When SiTe2(0001) deposited on cubic ZnS(111)B, lattice match 3 is calculated with r²SCAN+rVV10 with HSE06 band edges (remark: this method failed a lab check: a barrier's change between two metals on one substrate), the Schottky barrier height for electrons is 2.92 eV and the Schottky barrier height for holes is 0.484 eV.
We ran r²SCAN with HSE06 band edges on Lu on GaP(110) (remark: this method failed a lab check: a barrier's change between two contacts on one III–V crystal; this method failed a lab check: a barrier's change between two nitrides or other such compounds on Si or Ge) and found that its Schottky barrier height for electrons is 1.06 eV and its Schottky barrier height for holes is 1.17 eV.
We ran r²SCAN with HSE06 band edges on Fe3Ge/Ge(110) and found that its Schottky barrier height for electrons is 0.501 eV and its Schottky barrier height for holes is 0.151 eV.
When Al/InGaAs2(110) is calculated with r²SCAN with HSE06 band edges (remark: this method failed a lab check: a barrier's change between two contacts on one III–V crystal; this method failed a lab check: a barrier's change between two nitrides or other such compounds on Si or Ge), the Schottky barrier height for electrons is -0.0904 eV and the Schottky barrier height for holes is 0.609 eV.
We ran r²SCAN+rVV10 with HSE06 band edges on monolayer PdSe2 on Ti2CCl2 (remark: this method failed a lab check: a barrier's change between two contacts, against spectra) and found that its Schottky barrier height for electrons is 0.988 eV and its Schottky barrier height for holes is 1.26 eV.
We ran r²SCAN+rVV10 with HSE06 band edges on LaPd3(100) deposited on GaP(110) (remark: this method failed a lab check: a barrier's change between two metals on one substrate) and found that its Schottky barrier height for electrons is 1.40 eV and its Schottky barrier height for holes is 0.811 eV.
We ran r²SCAN+rVV10 with HSE06 band edges on I4/mmm TiH2(101) on Pna21 MgGeN2(010), fit 3 (remark: this method failed a lab check: a barrier's change between two metals on one substrate) and found that its Schottky barrier height for electrons is 1.63 eV and its Schottky barrier height for holes is 2.53 eV.
When 4H-SiC with an a-La0.6Si0.4O1.03N0.44 overlayer is calculated with r²SCAN with hybrid band edges (remark: a learned potential made the glass; this method failed a lab check: barrier for electrons), the conduction band offset (insulator relative to the semiconductor) is 0.777 eV.
When P63/mmc Hf3Al3C5(0001) on Fm-3m CaS(100), fit 2 is calculated with r²SCAN+rVV10 with HSE06 band edges (remark: this method failed a lab check: a barrier's change between two metals on one substrate), the Schottky barrier height for electrons is 0.242 eV and the Schottky barrier height for holes is 3.15 eV.
When CoSi2/Si(110), with segregated As is calculated with r²SCAN with HSE06 band edges (remark: this method failed a lab check: a barrier's change on adding atoms), the Schottky barrier height for electrons is 0.301 eV and the Schottky barrier height for holes is 0.817 eV.
In experiments on Au on ZrO2, the Schottky barrier for electrons is 3.5 eV (ALD film on (100) Si, internal photoemission). When Au(001) deposited on tetragonal zirconia-type ZrO2(001) is calculated with r²SCAN+rVV10 with HSE06 band edges, the Schottky barrier height for electrons is 1.48 eV.
When Pm-3m NbIr3(110) on I-42d CuAlS2(101) is calculated with r²SCAN+rVV10 with HSE06 band edges (remark: this method failed a lab check: a barrier's change between two metals on one substrate), the Schottky barrier height for electrons is 1.64 eV and the Schottky barrier height for holes is 1.49 eV.
When YRh2(110) deposited on MgS(100), lattice match 2 is calculated with r²SCAN+rVV10 with HSE06 band edges (remark: this method failed a lab check: a barrier's change between two metals on one substrate), the Schottky barrier height for electrons is 1.57 eV and the Schottky barrier height for holes is 2.26 eV.
When V3Si/CdSe(0001) is calculated with r²SCAN with HSE06 band edges (remark: this method failed a lab check: a barrier's change between two contacts on one III–V crystal; this method failed a lab check: a barrier's change between two nitrides or other such compounds on Si or Ge), the Schottky barrier height for electrons is -0.305 eV and the Schottky barrier height for holes is 1.72 eV.
When ZrRh3(111) deposited on AlN(11-20) is calculated with r²SCAN+rVV10 with HSE06 band edges (remark: this method failed a lab check: a barrier's change between two metals on one substrate), the Schottky barrier height for electrons is 3.07 eV and the Schottky barrier height for holes is 2.57 eV.
We ran r²SCAN+rVV10 with HSE06 band edges on the Ti2CCl2–single-layer SnS interface (remark: this method failed a lab check: a barrier's change between two contacts, against spectra) and found that its Schottky barrier height for electrons is 1.75 eV and its Schottky barrier height for holes is 0.383 eV.
When P63/mmc C(0001) on P-3m1 MgBr2(0001) is calculated with r²SCAN+rVV10 with HSE06 band edges (remark: this method failed a lab check: a barrier's change between two metals on one substrate), the Schottky barrier height for electrons is 2.19 eV and the Schottky barrier height for holes is 3.27 eV.
We ran r²SCAN+rVV10 with HSE06 band edges on the NbN(100)–single-layer WS2 interface (remark: this method failed a lab check: a barrier's change between two contacts, against spectra) and found that its Schottky barrier height for electrons is 0.251 eV and its Schottky barrier height for holes is 1.82 eV.
We ran r²SCAN+rVV10 with HSE06 band edges on the NbS2–single-layer arsenene interface (remark: this method failed a lab check: a barrier's change between two contacts, against spectra) and found that its Schottky barrier height for electrons is 1.88 eV and its Schottky barrier height for holes is 0.223 eV.
When tetragonal MoO2(100) deposited on MgI2(0001), lattice match 2 is calculated with r²SCAN+rVV10 with HSE06 band edges (remark: this method failed a lab check: a barrier's change between two metals on one substrate), the Schottky barrier height for electrons is 2.92 eV and the Schottky barrier height for holes is 1.21 eV.
We ran r²SCAN+rVV10 with HSE06 band edges on Ti(0001) deposited on La2O3(0001) and found that its Schottky barrier height for electrons is 0.939 eV.
When In(101) deposited on BaSnO3(110), lattice match 3 is calculated with r²SCAN+rVV10 with HSE06 band edges (remark: this method failed a lab check: a barrier's change between two metals on one substrate), the Schottky barrier height for electrons is -0.393 eV and the Schottky barrier height for holes is 2.98 eV.
We ran r²SCAN+rVV10 with HSE06 band edges on Pm-3m SrHg(110) on Fm-3m CaF2(110) (remark: this method failed a lab check: a barrier's change between two metals on one substrate) and found that its Schottky barrier height for electrons is 1.93 eV and its Schottky barrier height for holes is 7.56 eV.
When Fm-3m Au(110) on P4mm PbTiO3(210), fit 2 is calculated with r²SCAN+rVV10 with HSE06 band edges (remark: this method failed a lab check: a barrier's change between two metals on one substrate), the Schottky barrier height for electrons is 1.54 eV and the Schottky barrier height for holes is 1.32 eV.